formula & space group & theory & result \\
\hline
Ba$_{3}$CaY$_{3}$Te$_{8}$ & R$\bar{3}$m & r2SCAN+rVV10 & orbital-resolved DOS at E$_{F}$ for Ba 5d (eV⁻¹ per Ba atom) 0.43; orbital-resolved DOS at E$_{F}$ for Ca 3d (eV⁻¹ per Ca atom) 0.059; orbital-resolved DOS at E$_{F}$ for Y 4d (eV⁻¹ per Y atom) 0.59; orbital-resolved DOS at E$_{F}$ for Te 5s (eV⁻¹ per Te atom) 0.001; orbital-resolved DOS at E$_{F}$ for Te 5p (eV⁻¹ per Te atom) 0.026 \\
YbYAgS$_{3}$ & C2/m & r2SCAN & orbital-resolved DOS at E$_{F}$ for Ag 4d (eV⁻¹ per Ag atom) 0.002; orbital-resolved DOS at E$_{F}$ for Yb 5d (eV⁻¹ per Yb atom) 0.007; orbital-resolved DOS at E$_{F}$ for Yb 4f (eV⁻¹ per Yb atom) 2.39; orbital-resolved DOS at E$_{F}$ for Y 4d (eV⁻¹ per Y atom) 0.011; orbital-resolved DOS at E$_{F}$ for S 3p (eV⁻¹ per S atom) 0.006 \\
PdPt$_{3}$Ge$_{4}$ & Pm & r2SCAN & orbital-resolved DOS at E$_{F}$ for Pd 4d (eV⁻¹ per Pd atom) 0.19; orbital-resolved DOS at E$_{F}$ for Pt 5d (eV⁻¹ per Pt atom) 0.20; orbital-resolved DOS at E$_{F}$ for Ge 4s (eV⁻¹ per Ge atom) 0.080; orbital-resolved DOS at E$_{F}$ for Ge 4p (eV⁻¹ per Ge atom) 0.18 \\
Mn2NiAl & I-4m2 & r2SCAN & orbital-resolved DOS at E$_{F}$ for Mn 3d (eV⁻¹ per Mn atom) 0.35; orbital-resolved DOS at E$_{F}$ for Ni 3d (eV⁻¹ per Ni atom) 0.40; orbital-resolved DOS at E$_{F}$ for Al 3p (eV⁻¹ per Al atom) 0.18 \\
VW$_{2}$B$_{2}$ & P4/mbm & r2SCAN & orbital-resolved DOS at E$_{F}$ for V 3d (eV⁻¹ per V atom) 1.01; orbital-resolved DOS at E$_{F}$ for W 5d (eV⁻¹ per W atom) 0.41; orbital-resolved DOS at E$_{F}$ for B 2p (eV⁻¹ per B atom) 0.080 \\
BaSrRh4Sn2 & P-6m2 & r2SCAN & orbital-resolved DOS at E$_{F}$ for Ba 5d (eV⁻¹ per Ba atom) 0.16; orbital-resolved DOS at E$_{F}$ for Sr 4d (eV⁻¹ per Sr atom) 0.13; orbital-resolved DOS at E$_{F}$ for Rh 4d (eV⁻¹ per Rh atom) 0.78; orbital-resolved DOS at E$_{F}$ for Sn 5s (eV⁻¹ per Sn atom) 0.031; orbital-resolved DOS at E$_{F}$ for Sn 5p (eV⁻¹ per Sn atom) 0.49 \\
Mo$_{4}$Mn$_{2}$Al$_{3}$C$_{3}$ & C2/c & r2SCAN & orbital-resolved DOS at E$_{F}$ for Mo 4d (eV⁻¹ per Mo atom) 0.90; orbital-resolved DOS at E$_{F}$ for Mn 3d (eV⁻¹ per Mn atom) 0.57; orbital-resolved DOS at E$_{F}$ for Al 3p (eV⁻¹ per Al atom) 0.14; orbital-resolved DOS at E$_{F}$ for C 2p (eV⁻¹ per C atom) 0.10 \\
Ti2BC & Cmcm & r2SCAN & orbital-resolved DOS at E$_{F}$ for Ti 3d (eV⁻¹ per Ti atom) 0.58; orbital-resolved DOS at E$_{F}$ for B 2p (eV⁻¹ per B atom) 0.090; orbital-resolved DOS at E$_{F}$ for C 2p (eV⁻¹ per C atom) 0.13 \\